First-principles data

Task: estimate the HSE06 result for chalcopyrite silver thiogallate (I-42d) (+1% uniaxial strain along [100]).
Answer: c-axis lattice parameter 10.40 angstrom, density 4.613 g/cm^3, nearest-neighbor distance averaged over all atoms 2.360 angstrom, d_min(Ga–first shell) 2.289 angstrom, longest Ga bond length in the first coordination shell 2.291 angstrom and avg. transverse strain εT -0.398 %
When unstrained AgGaS2 (I-42d) is measured, the density is 4.702 g/cm³ (298 K). When unstrained AgGaS2 (chalcopyrite, I-42d) is measured, a = 5.75, c = 10.29 Å (298 K).

Task: estimate the PBEsol result for triclinic Au4B4TeSSe6 (P1).
Answer: volume per atom 18.4 Å^3/atom